Computed values

AgReO2F4 in P-42_1m
functional: HSE06
calculated smallest direct band-gap energy E_g,dir: 3.47 eV
calculated SOC-corrected band gap: 3.20 eV
calculated lowest direct energy gap with spin–orbit effects: 3.24 eV

CsRb2UCl6 in P21/c
functional: HSE06
calculated smallest direct band-gap energy E_g,dir: 2.88 eV